Computed values

gaseous OsI3, name: osmium triiodide | ωB97X-D3(BJ) | length of the shortest bond between central Os and ligand I 2.467 Å | maximum Os–I distance (central atom to ligand) 2.507 Å | smallest I–Os–I valence angle 107 ° | largest I–Os–I bond angle 147 °